Computed values

hexagonal phosphorus pentoxide was studied in r2SCAN+rVV10, where its ΔH_f equals -2.10 eV per atom. In experiments on it, the formation enthalpy is -713.2 kcal/mol (hexagonal (H form), 298 K). Within r2SCAN meta-GGA, NbInSn (Fddd) is found to have a ΔH_f of -0.07 eV per atom. Within r2SCAN+rVV10, CsFeSe2 (C2/c) is found to have a ΔH_f of -0.97 eV per atom. BaB8 (P4/mmm) was studied in r2SCAN meta-GGA, where its ΔH_f equals -0.28 eV per atom. RbRaAs (F-43m) was studied in r2SCAN meta-GGA, where its ΔH_f equals -0.84 eV per atom. CaMg2Ga2N4 (Cm) was studied in r2SCAN meta-GGA, where its ΔH_f equals -0.83 eV per atom. Within r2SCAN+rVV10, BiRh3S6 (P2_1/c) is found to have a ΔH_f of -0.56 eV per atom. RuWO6 (P2) was studied in r2SCAN+rVV10, where its ΔH_f equals -1.58 eV per atom. Ba4CoS5 (P4/mmm) was studied in r2SCAN meta-GGA, where its ΔH_f equals -1.75 eV per atom. MgBeS2 (I-42d) was studied in r2SCANh, where its ΔH_f equals -1.41 eV per atom. TiTaO4 (I4_1md) was studied in r2SCAN+U, where its ΔH_f equals -3.24 eV per atom. Within r2SCAN+rVV10, YRhTiO5 (Pbam) is found to have a ΔH_f of -2.83 eV per atom. BaAlRhO4 (P2_1/m) was studied in r2SCAN meta-GGA, where its ΔH_f equals -2.38 eV per atom. In2B3 (Immm) was studied in r2SCAN meta-GGA, where its ΔH_f equals 0.32 eV per atom. lithium fluoride (LiF) (Fm-3m) was studied in r2SCAN0, where its ΔH_f equals -3.25 eV per atom. Measurements on it find a formation enthalpy of -146 kcal/mol (rock salt). In4C10F7 (P1) (no spin) was studied in r2SCAN+rVV10, where its ΔH_f equals -1.23 eV per atom. Ni3GaAs3 (Pmn21) was studied in r2SCAN+rVV10, where its ΔH_f equals -0.32 eV per atom. Cr2SnGe (P-3m1) was studied in r2SCAN meta-GGA, where its ΔH_f equals 0.04 eV per atom. Within r2SCAN meta-GGA, Ir2SiO6 (Pnma) (no spin) is found to have a ΔH_f of -1.41 eV per atom. MgSnP2 (Pna2_1) was studied in r2SCAN meta-GGA, where its ΔH_f equals -0.41 eV per atom. Within r2SCAN+rVV10, ErZrSbO5 (C222_1) (no spin) is found to have a ΔH_f of -3.13 eV per atom. Within r2SCAN+rVV10, Gd2SnO5 (Pnma) is found to have a ΔH_f of -3.07 eV per atom. Within r2SCAN meta-GGA, Cu9Ge (P1) is found to have a ΔH_f of 0.01 eV per atom. TiSi3 (Pmma) was studied in r2SCAN meta-GGA, where its ΔH_f equals -0.35 eV per atom.